First-principles data

gas-phase reaction Si(NHEt)(NMe2)3 → Si(NH2)(NMe2)3 + C2H4 / transition-state theory on r2SCAN-D4//PBE0-D3(BJ) (remark: not checked against measurements) / log10 of the high-pressure rate constant in s⁻¹ (200 °C): -17.8 / log10 of the high-pressure rate constant in s⁻¹ (300 °C): -12.4 / log10 of the high-pressure rate constant in s⁻¹ (400 °C): -8.5
gas-phase reaction InH2(NHMe) → InH + MeNH2 / transition-state theory on ωB97M-V//PBE0-D3(BJ) (remark: not checked against measurements) / log10 of the high-pressure rate constant in s⁻¹ (200 °C): -10.1 / log10 of the high-pressure rate constant in s⁻¹ (300 °C): -6.0 / log10 of the high-pressure rate constant in s⁻¹ (400 °C): -3.1
gas-phase reaction TeH(iBu) → Te + isobutane / transition-state theory on CCSD(T)//PBE0-D3(BJ) (remark: not checked against measurements; the products need a change of spin) / log10 of the high-pressure rate constant in s⁻¹ (200 °C): -4.8 / log10 of the high-pressure rate constant in s⁻¹ (300 °C): -1.7 / log10 of the high-pressure rate constant in s⁻¹ (400 °C): 0.5
the gas-phase reaction InCl2(NHiPr) → InCl2(NH2) + propene / transition-state theory on CCSD(T)//PBE0-D3(BJ) (remark: not checked against measurements) / log10 of the high-pressure rate constant in s⁻¹ (200 °C): -15.9 / log10 of the high-pressure rate constant in s⁻¹ (300 °C): -10.8 / log10 of the high-pressure rate constant in s⁻¹ (400 °C): -7.2
gas-phase reaction SiH3I → SiH2 + HI / transition-state theory on r2SCAN-D4//PBE0-D3(BJ) (remark: not checked against measurements; the saddle lies below the separated products) / log10 of the high-pressure rate constant in s⁻¹ (200 °C): -18.1 / log10 of the high-pressure rate constant in s⁻¹ (300 °C): -11.9 / log10 of the high-pressure rate constant in s⁻¹ (400 °C): -7.7
gas-phase reaction AlCl2(NHtBu) → AlCl2(NH2) + Me2C=CH2 / transition-state theory on PBE0-D3(BJ) (remark: not checked against measurements) / log10 of the high-pressure rate constant in s⁻¹ (200 °C): -18.1 / log10 of the high-pressure rate constant in s⁻¹ (300 °C): -12.5 / log10 of the high-pressure rate constant in s⁻¹ (400 °C): -8.5
the gas-phase reaction Ge(NMe2)2 → GeH(NMe2) + MeN=CH2 / transition-state theory on r2SCAN-D4//PBE0-D3(BJ) (remark: not checked against measurements; the saddle lies below the separated products) / log10 of the high-pressure rate constant in s⁻¹ (200 °C): -2.3 / log10 of the high-pressure rate constant in s⁻¹ (300 °C): 0.5 / log10 of the high-pressure rate constant in s⁻¹ (400 °C): 2.5
gas-phase reaction TaH(NMe2)4 → Ta(NMe2)3 + HNMe2 / transition-state theory on ωB97M(2)//PBE0-D3(BJ) (remark: not checked against measurements; the saddle lies below the separated products) / log10 of the high-pressure rate constant in s⁻¹ (200 °C): -9.5 / log10 of the high-pressure rate constant in s⁻¹ (300 °C): -5.5 / log10 of the high-pressure rate constant in s⁻¹ (400 °C): -2.7
gas-phase reaction ZnH(NEt2) → Zn + HNEt2 / transition-state theory on ωB97M-V//PBE0-D3(BJ) (remark: not checked against measurements; spin-contaminated) / log10 of the high-pressure rate constant in s⁻¹ (200 °C): -16.1 / log10 of the high-pressure rate constant in s⁻¹ (300 °C): -10.9 / log10 of the high-pressure rate constant in s⁻¹ (400 °C): -7.3
gas-phase reaction AlH2(iBu) → AlH3 + Me2C=CH2 / transition-state theory on ωB97M-V//PBE0-D3(BJ) (remark: not checked against measurements; the saddle lies below the separated products) / log10 of the high-pressure rate constant in s⁻¹ (200 °C): 1.9 / log10 of the high-pressure rate constant in s⁻¹ (300 °C): 3.8 / log10 of the high-pressure rate constant in s⁻¹ (400 °C): 5.1
the gas-phase reaction AsH2(nPr) → AsH + C3H8 / transition-state theory on CCSD(T)//PBE0-D3(BJ) (remark: not checked against measurements; the products need a change of spin) / log10 of the high-pressure rate constant in s⁻¹ (200 °C): -9.2 / log10 of the high-pressure rate constant in s⁻¹ (300 °C): -5.2 / log10 of the high-pressure rate constant in s⁻¹ (400 °C): -2.4
gas-phase reaction SnH3Me → SnH2 + CH4 / transition-state theory on ωB97M(2)//PBE0-D3(BJ) (remark: not checked against measurements) / log10 of the high-pressure rate constant in s⁻¹ (200 °C): -12.8 / log10 of the high-pressure rate constant in s⁻¹ (300 °C): -8.2 / log10 of the high-pressure rate constant in s⁻¹ (400 °C): -4.9
the gas-phase reaction GeEt2 → GeHEt + C2H4 / transition-state theory on ωB97M-V//PBE0-D3(BJ) (remark: not checked against measurements; the saddle lies below the separated products) / log10 of the high-pressure rate constant in s⁻¹ (200 °C): 4.3 / log10 of the high-pressure rate constant in s⁻¹ (300 °C): 5.8 / log10 of the high-pressure rate constant in s⁻¹ (400 °C): 6.9
the gas-phase reaction GeH3Ph → GeH2 + C6H6 / transition-state theory on ωB97M-V//PBE0-D3(BJ) (remark: not checked against measurements) / log10 of the high-pressure rate constant in s⁻¹ (200 °C): -13.7 / log10 of the high-pressure rate constant in s⁻¹ (300 °C): -9.0 / log10 of the high-pressure rate constant in s⁻¹ (400 °C): -5.6
gas-phase reaction AlMe2(vinyl) → AlHMe2 + C2H2 / transition-state theory on CCSD(T)//PBE0-D3(BJ) (remark: not checked against measurements) / log10 of the high-pressure rate constant in s⁻¹ (200 °C): -9.1 / log10 of the high-pressure rate constant in s⁻¹ (300 °C): -5.2 / log10 of the high-pressure rate constant in s⁻¹ (400 °C): -2.4
gas-phase reaction In(NEt2)3 → InH(NEt2)2 + EtN=CHMe / transition-state theory on CCSD(T)//PBE0-D3(BJ) (remark: not checked against measurements) / log10 of the high-pressure rate constant in s⁻¹ (200 °C): -3.5 / log10 of the high-pressure rate constant in s⁻¹ (300 °C): -0.6 / log10 of the high-pressure rate constant in s⁻¹ (400 °C): 1.5
gas-phase reaction SbH2(NMe2) → SbH3 + MeN=CH2 / transition-state theory on ωB97M(2)//PBE0-D3(BJ) (remark: not checked against measurements) / log10 of the high-pressure rate constant in s⁻¹ (200 °C): -19.4 / log10 of the high-pressure rate constant in s⁻¹ (300 °C): -13.7 / log10 of the high-pressure rate constant in s⁻¹ (400 °C): -9.7
gas-phase reaction Sb(NEt2)3 → SbH(NEt2)2 + EtN=CHMe / transition-state theory on ωB97M(2)//PBE0-D3(BJ) (remark: not checked against measurements) / log10 of the high-pressure rate constant in s⁻¹ (200 °C): -15.2 / log10 of the high-pressure rate constant in s⁻¹ (300 °C): -10.2 / log10 of the high-pressure rate constant in s⁻¹ (400 °C): -6.6
the gas-phase reaction Ta(NtBu)(NEtMe)3 → Ta(NtBu)(NHMe)(NEtMe)2 + C2H4 / transition-state theory on r2SCAN-D4//PBE0-D3(BJ) (remark: not checked against measurements) / log10 of the high-pressure rate constant in s⁻¹ (200 °C): -16.5 / log10 of the high-pressure rate constant in s⁻¹ (300 °C): -11.3 / log10 of the high-pressure rate constant in s⁻¹ (400 °C): -7.6
the gas-phase reaction SiH2Me2 → SiHMe + CH4 / transition-state theory on CCSD(T)//PBE0-D3(BJ) (remark: not checked against measurements) / log10 of the high-pressure rate constant in s⁻¹ (200 °C): -20.2 / log10 of the high-pressure rate constant in s⁻¹ (300 °C): -14.2 / log10 of the high-pressure rate constant in s⁻¹ (400 °C): -10.0
gas-phase reaction GeMe3(nBu) → GeHMe3 + C4H8, C4H8: 1-butene / transition-state theory on r2SCAN-D4//PBE0-D3(BJ) (remark: not checked against measurements) / log10 of the high-pressure rate constant in s⁻¹ (200 °C): -26.0 / log10 of the high-pressure rate constant in s⁻¹ (300 °C): -19.1 / log10 of the high-pressure rate constant in s⁻¹ (400 °C): -14.2
the gas-phase reaction Ca(OtBu)2 → Ca(OH)(OtBu) + Me2C=CH2 / transition-state theory on ωB97M(2)//PBE0-D3(BJ) (remark: not checked against measurements) / log10 of the high-pressure rate constant in s⁻¹ (200 °C): -16.3 / log10 of the high-pressure rate constant in s⁻¹ (300 °C): -11.1 / log10 of the high-pressure rate constant in s⁻¹ (400 °C): -7.5
gas-phase reaction GaMe2(NiPr2) → GaHMe2 + iPrN=CMe2 / transition-state theory on CCSD(T)//PBE0-D3(BJ) (remark: not checked against measurements) / log10 of the high-pressure rate constant in s⁻¹ (200 °C): -2.7 / log10 of the high-pressure rate constant in s⁻¹ (300 °C): 0.1 / log10 of the high-pressure rate constant in s⁻¹ (400 °C): 2.1
gas-phase reaction Ti(OMe)3(OEt) → TiH(OMe)3 + MeCHO / transition-state theory on ωB97M(2)//PBE0-D3(BJ) (remark: not checked against measurements; the saddle lies below the separated products) / log10 of the high-pressure rate constant in s⁻¹ (200 °C): -10.0 / log10 of the high-pressure rate constant in s⁻¹ (300 °C): -5.9 / log10 of the high-pressure rate constant in s⁻¹ (400 °C): -2.9
the gas-phase reaction SiH3(NEtMe) → SiH2 + HNEtMe / transition-state theory on ωB97M(2)//PBE0-D3(BJ) (remark: not checked against measurements) / log10 of the high-pressure rate constant in s⁻¹ (200 °C): -17.8 / log10 of the high-pressure rate constant in s⁻¹ (300 °C): -12.4 / log10 of the high-pressure rate constant in s⁻¹ (400 °C): -8.5
gas-phase reaction Li(NMe2) → LiH + MeN=CH2 / transition-state theory on PBE0-D3(BJ) (remark: not checked against measurements; the saddle lies below the separated products) / log10 of the high-pressure rate constant in s⁻¹ (200 °C): 0.1 / log10 of the high-pressure rate constant in s⁻¹ (300 °C): 3.1 / log10 of the high-pressure rate constant in s⁻¹ (400 °C): 5.2
the gas-phase reaction PH2(NEtMe) → PH + HNEtMe / transition-state theory on CCSD(T)//PBE0-D3(BJ) (remark: not checked against measurements; the products need a change of spin) / log10 of the high-pressure rate constant in s⁻¹ (200 °C): -10.6 / log10 of the high-pressure rate constant in s⁻¹ (300 °C): -6.4 / log10 of the high-pressure rate constant in s⁻¹ (400 °C): -3.5
gas-phase reaction V(NtBu)(OiPr)3 → V(NtBu)H(OiPr)2 + Me2CO / transition-state theory on PBE0-D3(BJ) (remark: not checked against measurements) / log10 of the high-pressure rate constant in s⁻¹ (200 °C): -7.0 / log10 of the high-pressure rate constant in s⁻¹ (300 °C): -3.3 / log10 of the high-pressure rate constant in s⁻¹ (400 °C): -0.7
gas-phase reaction Mo(NEtMe)4 → MoH(NEtMe)3 + MeN=CHMe / transition-state theory on PBE0-D3(BJ) (remark: not checked against measurements; the saddle lies below the separated products; a ground state's spin is unsure; the products need a change of spin) / log10 of the high-pressure rate constant in s⁻¹ (200 °C): 0.7 / log10 of the high-pressure rate constant in s⁻¹ (300 °C): 2.9 / log10 of the high-pressure rate constant in s⁻¹ (400 °C): 4.5
gas-phase reaction ZnH(NHtBu) → Zn + tBuNH2 / transition-state theory on ωB97M(2)//PBE0-D3(BJ) (remark: not checked against measurements) / log10 of the high-pressure rate constant in s⁻¹ (200 °C): -16.9 / log10 of the high-pressure rate constant in s⁻¹ (300 °C): -11.6 / log10 of the high-pressure rate constant in s⁻¹ (400 °C): -7.9
gas-phase reaction AsH2(OMe) → AsH + MeOH / transition-state theory on PBE0-D3(BJ) (remark: not checked against measurements; the products need a change of spin) / log10 of the high-pressure rate constant in s⁻¹ (200 °C): -9.4 / log10 of the high-pressure rate constant in s⁻¹ (300 °C): -5.4 / log10 of the high-pressure rate constant in s⁻¹ (400 °C): -2.5
gas-phase reaction Nb(NEt2)5 → Nb(NHEt)(NEt2)4 + C2H4 / transition-state theory on ωB97M-V//PBE0-D3(BJ) (remark: not checked against measurements) / log10 of the high-pressure rate constant in s⁻¹ (200 °C): -16.7 / log10 of the high-pressure rate constant in s⁻¹ (300 °C): -11.4 / log10 of the high-pressure rate constant in s⁻¹ (400 °C): -7.6